At the SevenNet-l3i5 (machine-learned potential) level, C2Si2Ta3V (No. 6) shows a bulk modulus of 175 GPa. At the PET-MAD-S 1.6 (machine-learned potential) level, AlPtV6 (No. 200) shows a bulk modulus of 177 GPa. According to rVV10, As4BaGe4Sr (No. 10) has a bulk modulus of 41 GPa. According to hybrid DFT (HSE06), LiCa4Ga3N6 (Im-3m) has a bulk modulus of 66 GPa.